Within r2SCAN+rVV10, hydroxyl-terminated anatase TiO₂(001) (4.7 μ1-OH nm⁻²) after HF adsorption at 1.6 nm⁻² (1.28 nm² cell) (remark: a rebuilt layer, which a real surface needn't reach; from a provisional projection) is found to have a baseline mean ICOHP per surviving Ti–O back bond, prior to modification, surface Ti that goes on to bond 1 added F of -4.98 eV and a post-modification mean ICOHP of surviving back bonds to O at surface Ti bonded to 1 added F of -4.59 eV.